Computed values

Q: What does r²SCAN+rVV10 give for the 57Fe Mössbauer effect in C9H7FeO4 (P-1, No. 2)?
A: The Fe isomer shift relative to α-Fe is 0.05 mm/s, the Fe Mössbauer ΔEQ is 1.69 mm/s, the Fe-site Vzz is 8.92 ×10²¹ V/m² and the electric field gradient asymmetry η at the iron nucleus is 0.93.

Q: What does r²SCAN+rVV10 give for Pu3CrK3S8 (R-3m, No. 166)?
A: The m(Cr) is 2.90 Bohr magnetons and the m(Pu) is 4.51 Bohr magnetons.

Q: What does DFT-r2SCAN give for TiTa6Sn (Amm2)?
A: The ΔHf is 0.0 eV per atom.

Task: estimate the DFT-r2SCAN result for Sn4PtRh3Sr2 (P-4m2, No. 115).
Answer: Sr-site Vzz 1.28 ×10²¹ V/m², electric field gradient asymmetry η at the strontium nucleus 0.19, unsigned quadrupole coupling constant (QCC) of Sr 9.47 MHz and highest Sr NQR frequency 1.57 MHz

Task: estimate the DFT-r2SCAN result for ScHfAl2 (Cmmm).
Answer: Bader partial charge averaged over Sc sites 1.23 e, Bader partial charge averaged over Hf sites 0.61 e and Bader partial charge averaged over Al sites -0.92 e

Task: estimate the DFT-r2SCAN result for ZnAg2F8 (P4/mcc, No. 124).
Answer: ab-plane effective electron mass 4.0 m₀ and electron mass parallel to the c-axis 0.99 m₀

Task: estimate the r²SCAN+rVV10 result for AuInZrTe3 (Cmcm).
Answer: ΔHf -0.6 eV per atom

Task: estimate the r²SCAN+U result for CoLiK2F6 (Immm, No. 71).
Answer: hull distance 0.0 meV per atom and theoretical density 3.42 g cm⁻³